{"formula": "hexagonal SiC (carborundum)", "sg": "P6_3mc, hexagonal", "case": "Cr on the Si sublattice at the C-terminated core of the Frank partial dislocation of vacancy character, 4H polytype, b = 1/4[0001], ξ along ⟨11-20⟩, faulted (0001) plane, lowest-energy core among those searched, 12.3 Å line length per defect", "xc": "HSE06 on r2SCAN geometries", "remark": "the same calculation in r2SCAN missed its lab check in Si", "dislocation binding energy for a Fermi level 0.74 eV above the valence band maximum, positive if attractive [eV]": 1.54, "dislocation binding energy for a Fermi level 2.27 eV above the valence band maximum, positive if attractive [eV]": 2.11}
{"formula": "cubic Si (elemental silicon)", "sg": "Fd-3m, cubic", "case": "interstitial As in the core of the full 60° dislocation, Burgers vector 1/2⟨110⟩, line along ⟨110⟩, glide plane (111), core structure: glide set, with a 5/7 ring and its core atoms paired along the line, one defect per 15.4 Å of line", "xc": "dielectric-dependent r2SCAN hybrid on r2SCAN geometries", "remark": "the same calculation in r2SCAN missed its lab check", "defect–dislocation binding energy for q = 0, positive for attraction [eV]": 2.96}
{"formula": "cubic W (wolfram)", "sg": "Im-3m, cubic", "case": "Mn solute substituting for W at the 71° mixed dislocation with Burgers vector 1/2⟨111⟩, b = 1/2⟨111⟩, line direction ⟨111⟩, slip plane (110), defect spacing of 8.2 Å along the line", "xc": "RPBE on PBEsol geometries", "remark": "the same calculation in r2SCAN missed its lab check", "binding energy to the dislocation (positive = attractive) [eV]": 1.06}
{"formula": "hexagonal GaN (gallium mononitride)", "sg": "P6_3mc, hexagonal", "case": "Ca_Ga at an a-type edge threading dislocation, Burgers vector 1/3⟨11-20⟩, line along [0001], glide plane (1-100), core structure: 8 ring, one defect per 10.4 Å of line", "xc": "HSE06 on r2SCAN geometries", "remark": "the same calculation in r2SCAN missed its lab check in Si; the clean core has a lower form, which was corrected for; the core shifts or is rebuilt, so it depends on the defects' spacing", "defect–dislocation binding energy for q = -1, positive for attraction [eV]": 3.07, "defect–dislocation binding energy for q = 0, positive for attraction [eV]": 3.95}